{"formula": "Co2 Sn2 Ta1 V1", "sg": "Pm", "xc": "r2SCAN", "ΔHf [eV per atom]": -0.2}
{"formula": "Ge4 Pd4 Sc2 Zr1", "sg": "Immm", "xc": "r2SCAN", "Vzz(Sc) [×10²¹ V/m²]": 0.62, "EFG asymmetry parameter η at the Sc site": 0.54, "absolute value of eQV_zz/h at the scandium nucleus [MHz]": 3.31, "highest NQR transition frequency for Sc [MHz]": 0.689, "Vzz(Zr) [×10²¹ V/m²]": 1.82, "EFG asymmetry parameter η at the Zr site": 0.79}
{"formula": "C4H4AgN3O2", "sg": "Pca21", "xc": "r2SCAN with spin–orbit coupling", "energy separation of the spin-split valence bands [meV]": 62, "valence-band spin-splitting strength αv [eV Å]": 0.22, "spin-splitting energy ΔE (CB) [meV]": 0.00}
{"formula": "Au8 Ga1 Y2", "sg": "Immm", "xc": "r2SCAN", "mean atomic volume [Å³/atom]": 20}
{"formula": "Se1 Sn1 Te1", "sg": "Pnma", "xc": "r2SCAN+rVV10", "DOS(EF) (with SOC) [per eV per atom]": 0.14}
{"formula": "Ga1 La4 Rh3", "sg": "Pmm2", "xc": "r2SCAN", "Vzz(Ga) [×10²¹ V/m²]": 6.55, "EFG asymmetry parameter η at the Ga site": 0.12, "absolute value of eQV_zz/h at the gallium nucleus [MHz]": 27.1, "highest NQR transition frequency for Ga [MHz]": 13.6}
{"formula": "Bi1 Mg1 Zn1", "sg": "C2/m", "xc": "r2SCAN+rVV10", "unscreened intraband plasma energy [eV]": 3.31, "lowest unscreened intraband plasma energy over electric-field directions [eV]": 2.63, "lowest plasmon excitation energy [eV]": 11.72, "solar absorptivity of the opaque material [%]": 43, "VLT (10 nm film) [%]": 15, "energy width ΔE of the hyperbolic window [eV]": 0.06}
{"formula": "Cu1 Ni5 Sb2", "sg": "I4/mmm", "xc": "r2SCAN", "average Bader charge of Ni [e]": -0.10, "average Bader charge of Cu [e]": 0.03, "average Bader charge of Sb [e]": 0.22}